Computed values

## Sn2Si3C2Ge3 (C2), Sb substituting for Sn, 1 in 6
MACE-MPA-0 (machine-learned potential) results
substitutional energy: 0.0 eV

## U2PdS4 (No. 43)
HSE06 results
calculated largest energy gap near the Fermi level: 1.190 eV
calculated E<sub>LUMO</sub> − E<sub>HOMO</sub>: 1.190 eV
maximum local spin moment: 1.906 μ_B

## Zn<sub>3</sub>HgCd<sub>2</sub>S<sub>6</sub> (No. 156), Ga<sub>Zn</sub> (site 1 of 3), 1/12 substitution
SOGGA results
remark: doubtful: the moment doesn't fit the electron count, so bands are partly filled on this k-mesh
total spin moment m<sub>s</sub> of the cell: 0.556 μ_B
maximum local spin moment: 0.104 μ_B

## ScBr<sub>3</sub> (scandium bromide), O<sub>Br</sub> in a sheet, 1/24 substitution
r2SCAN results
calculated largest energy gap near the Fermi level: 3.430 eV
calculated E<sub>LUMO</sub> − E<sub>HOMO</sub>: 0.000 eV

## Hf<sub>5</sub>C<sub>4</sub>N (No. 71)
optB88-vdW results
density of states N(E) averaged over approximately E<sub>F</sub> ± 0.2 eV: 0.143 states/eV per atom

## Sc3PdNi2 (P4/mmm), (110) surface, 9.0 Å film
PBEsol results
electron work function: 3.6 eV

## CaMg6Y (P4/mmm), Zn substituting for Mg (site 1 of 2), 1 in 24
PBEsol results
density of states N(E) averaged over approximately E<sub>F</sub> ± 0.4 eV: 0.749 states/eV per atom

## InAl2Sb3 (Cc), (010) surface, 13.3 Å film
r²SCAN+D3(BJ) results
surface energy γ: 0.7 J m-2

## Al<sub>5</sub>CuNi<sub>2</sub> (No. 160)
PBEsol results
V/N: 14 Å3/atom

## Cu<sub>2</sub>PtCo (No. 139)
EAM (force field) results
polycrystalline shear modulus in the Voigt-Reuss-Hill approximation: 52.68 GPa
VRH Young's modulus: 143.8 GPa
c<sub>11</sub>: 214.7 GPa
c<sub>12</sub>: 169.8 GPa
c<sub>13</sub>: 156.4 GPa
c<sub>33</sub>: 206.7 GPa

## ferroelectric lithium niobate, Ge<sub>Nb</sub>, 1/8 substitution
PET-OMat-S (machine-learned potential) results
substitutional energy: 5.3 eV

## Zn<sub>2</sub>Ni<sub>3</sub>W(101) surface (No. 123), d<sub>slab</sub> = 7.7 Å
MS0 results
remark: doubtful: it includes the strain energy of another functional's geometry
surface energy γ: 2.4 J m-2